Ba$_{2}$AlSbO$_{6}$ (P4/mmm); SevenNet-l3i5 (machine-learned potential); lowest optical phonon at the zone centre (negative if imaginary) 107.3 cm⁻¹
HfV (P-6m2), at 10 GPa; LDA (VWN); calculated band gap 0.00 eV